HSE12s+SOC run on trigonal CoNiCuAl2 in P3m1, no. 156 (remark: doubtful: this method may have relaxed the cell to another structure than the given one) finished: DOS near EF (about ±0.2 eV) = 0.377 states/eV per atom
SCAN+rVV10 run on tetragonal Ba2RuRhGe2 in P-4m2, no. 115, +1% uniaxial deformation along [100], cell otherwise fixed finished: DOS near EF (about ±0.2 eV) = 0.555 states/eV per atom, strain energy Es = 0.848 meV atom⁻¹, uniaxial stress σ (positive in tension) = 1.340 GPa
DFT (PBEsol) run on cubic Ca2PdAu in Fm-3m, no. 225, ε_biax = -0.5% in the (110) plane finished: DOS near EF (about ±0.2 eV) = 0.467 states/eV per atom, avg. Fermi velocity vF = 6.861 10⁵ m/s, strain energy Es = 0.352 meV atom⁻¹, average in-plane stress (tensile positive) = -0.513 GPa
DFT (PBEsol) run on tetragonal Y3PdCd2 in P4/mmm, no. 123 finished: DOS near EF (about ±0.2 eV) = 0.790 states/eV per atom, Voigt–Reuss–Hill shear modulus = 27.22 GPa, Hill Young's modulus EH = 72.65 GPa, elastic constant C11 = 99.67 GPa, elastic constant C12 = 64.07 GPa, elastic constant C13 = 61.22 GPa
LDA (VWN) run on tetragonal Nb3Te2 in I4/mmm, no. 139, biaxially strained by +2% in the (001) plane, cell otherwise fixed finished: DOS near EF (about ±0.2 eV) = 0.555 states/eV per atom
DFT (LDA) run on monoclinic Al4Se3O2 in C2/m, no. 12 finished: DOS near EF (about ±0.2 eV) = 0.205 states/eV per atom
WC run on ZrNiAl-type LaPdSn finished: DOS near EF (about ±0.2 eV) = 0.308 states/eV per atom
HISS+SOC run on TiMoCu in P4/nmm finished: DOS near EF (about ±0.2 eV) = 0.363 states/eV per atom
hybrid DFT (HSE06) run on B2 CoGa, biaxially strained by +3% in the (111) plane, cell otherwise fixed finished: DOS near EF (about ±0.2 eV) = 0.300 states/eV per atom, avg. Fermi velocity vF = 3.740 10⁵ m/s, strain energy Es = 28.09 meV atom⁻¹, average in-plane stress (tensile positive) = 12.03 GPa
DFT (PBEsol) run on famatinite (Cu3SbS4) finished: DOS near EF (about ±0.2 eV) = 0.268 states/eV per atom
hybrid DFT (HSE06) run on trigonal Hf4In2CO in P-3m1, no. 164, cell parameters taken from Ti4In2CO finished: DOS near EF (about ±0.2 eV) = 0.346 states/eV per atom
hybrid DFT (HSE06) run on CoAuSn4 in P4/mmm finished: DOS near EF (about ±0.2 eV) = 0.429 states/eV per atom, Voigt–Reuss–Hill shear modulus = 23.03 GPa, Hill Young's modulus EH = 63.44 GPa, elastic constant C11 = 123.9 GPa, elastic constant C12 = 65.91 GPa, elastic constant C13 = 69.34 GPa
hybrid DFT (HSE06) run on trigonal NbSTe in P3m1, no. 156 finished: DOS near EF (about ±0.2 eV) = 0.657 states/eV per atom
hybrid DFT (HSE06) run on tetragonal MnNbPt2 in P4/mmm, no. 123 finished: DOS near EF (about ±0.2 eV) = 0.348 states/eV per atom, spin polarization near the Fermi level = -28.66 %, Voigt–Reuss–Hill shear modulus = 91.97 GPa, Hill Young's modulus EH = 237.6 GPa, elastic constant C11 = 245.5 GPa, elastic constant C12 = 141.5 GPa
r2SCAN-L run on rhombohedral NbN in R3m, no. 160 finished: DOS near EF (about ±0.2 eV) = 0.442 states/eV per atom, avg. Fermi velocity vF = 3.260 10⁵ m/s
DFT (r2SCAN) run on hexagonal ScZrN in P-6m2, no. 187, ε_biax = -1.5% in the (11-20) plane finished: DOS near EF (about ±0.2 eV) = 0.329 states/eV per atom, strain energy Es = 6.314 meV atom⁻¹, average in-plane stress (tensile positive) = -4.335 GPa
DFT (r2SCAN) run on cubic MoGe in P213, no. 198 finished: DOS near EF (about ±0.2 eV) = 0.686 states/eV per atom
OFR2 run on NbIr3 in Pm-3m, +2% uniaxial strain along [111] finished: DOS near EF (about ±0.2 eV) = 0.390 states/eV per atom, avg. Fermi velocity vF = 6.132 10⁵ m/s, strain energy Es = 10.77 meV atom⁻¹, uniaxial stress σ (positive in tension) = 11.81 GPa
DFT (PBEsol) run on orthorhombic Au6LiAg in Cmmm, no. 65, +1.5% strain applied along the [010] axis finished: DOS near EF (about ±0.2 eV) = 0.257 states/eV per atom, strain energy Es = 0.713 meV atom⁻¹, uniaxial stress σ (positive in tension) = 1.037 GPa
r2SCAN-L run on cubic AgRhCuSi in F-43m, no. 216 finished: DOS near EF (about ±0.2 eV) = 0.475 states/eV per atom, avg. Fermi velocity vF = 7.018 10⁵ m/s
r2SCAN-L run on tetragonal CaPtN in P4/mmm, no. 123 finished: DOS near EF (about ±0.2 eV) = 0.354 states/eV per atom, avg. Fermi velocity vF = 7.166 10⁵ m/s
HSEsol run on tetragonal Ta3Nb4 in I4/mmm, no. 139, biaxially strained by +1.5% in the (110) plane, cell otherwise fixed finished: DOS near EF (about ±0.2 eV) = 1.153 states/eV per atom, strain energy Es = 9.919 meV atom⁻¹, average in-plane stress (tensile positive) = 5.908 GPa
hybrid DFT (HSE06) run on orthorhombic Ag3Sn in Pmm2, no. 25 (remark: doubtful: the k-mesh, or the interpolation on it, may be too coarse) finished: DOS near EF (about ±0.2 eV) = 0.251 states/eV per atom
DFT (r2SCAN) run on InGaPSb in Pmn21 finished: DOS near EF (about ±0.2 eV) = 0.017 states/eV per atom